rev-vdW-DF2 gives *CH3OH → *CH2OH + *H on Ru(10-15) predosed with oxygen to 8.9 atoms nm⁻² (1.35 nm² cell) (remark: this method missed its lab check on clean surfaces' barriers; the layer rearranges into a higher form than its reference, and a lower one may exist; the search may have missed a lower arrangement of the layer) an activation barrier relative to the adsorbed reactant of 0.95 eV, an activation energy of the reverse reaction from the separately adsorbed products of 0.43 eV and a difference in gas-referenced transition-state energy between the covered and clean surfaces (covered − clean) of 0.46 eV.
rev-vdW-DF2 predicts that the reaction O2* → 2 O* on Rh(111) precovered with 9.9 CO per nm² (1.01 nm² cell) (remark: this method missed its lab check on clean surfaces' barriers) has an activation barrier relative to the adsorbed reactant of 0.18 eV, an activation energy of the reverse reaction from the separately adsorbed products of 2.36 eV and a difference in gas-referenced transition-state energy between the covered and clean surfaces (covered − clean) of 0.75 eV.
optB88-vdW//rev-vdW-DF2 predicts that cyclo[C(CH3)CH(O)CHCCH]_ads → cyclo[C(CH3)CCCHCH(O)]_ads + H_ads at the iridium (100) surface (remark: the same calculation in rev-vdW-DF2 missed its lab check) has an activation barrier relative to the adsorbed reactant of 0.53 eV.